Calculated properties

[BLYP] trigonal C₃Nb₄V₂ (space group P3̄m1, trigonal) (remark: doubtful: it includes the strain energy of another functional's geometry): energy of formation = -0.48 eV per atom
[r²SCAN] W3Cu (space group Immm): energy of formation = 0.36 eV per atom
[GGA-PBEsol] monoclinic Cl₆CsIn₂Rb (space group Cm, monoclinic): energy of formation = -1.49 eV per atom
[HSE] orthorhombic GaPdY₂ (space group Amm2, orthorhombic): energy of formation = -0.88 eV per atom